First-principles data

crystal  case  method  remark  stable defect charge at E_F − E_V = 0, with E_V that of a-InGaZnO4 [e]  stable charge state with the Fermi level at the conduction band minimum of a-InGaZnO4 [e]
W on Ga's site near the interface of amorphous HfO2 on amorphous InGaZnO4  2.8 Å into the amorphous InGaZnO4 from interface 1  HISS  one site in one model; shallow levels aren't counted  3  1
an O vacancy with added H near the interface of amorphous SiO2 on amorphous InGaZnO4  2.2 Å into the amorphous InGaZnO4 from interface 1  HISS  one site in one model; shallow levels aren't counted; the passivant doesn't stay bonded at the defect; includes a wider rearrangement of the stack; its depth differs with its charge  3  1
Ga vacancy with added H near the interface of amorphous Al2O3 on amorphous InGaZnO4  2.2 Å into the amorphous InGaZnO4 from interface 1  TASK  one site in one model; shallow levels aren't counted; the passivant doesn't stay bonded at the defect; includes a wider rearrangement of the stack; its depth differs with its charge  2  -2